K2Ba(VO)2(P2O7)2 (#8) by r2SCAN+U → volume expansion upon Li insertion -2.8 %, average Li intercalation voltage 1.88 V, ΔE vs. competing phases (Li-filled host) 97 meV/atom, lithium atoms accommodated per host formula unit 1, average binding energy Eb of Li inserted into the lattice voids 1.88 eV